Simulation summary

Task: estimate the DD-RSH-CAM result for Pt on In's site in InAlP2 (space group P-4m2).
Answer: distance from the Pt atom to its nearest neighbour, P (charge -2) 2.34 Å and displacement of the Pt atom from the lattice site (charge -2) 0.03 Å

Q: What does r²SCAN give for interstitial Pt in GaAl3P4 (space group P-43m) (an ordered alloy)?
A: The distance from the Pt atom to its nearest neighbour, P (charge +2) is 2.17 Å and the distance from the Pt atom to its nearest neighbour, P (charge +1) is 2.25 Å.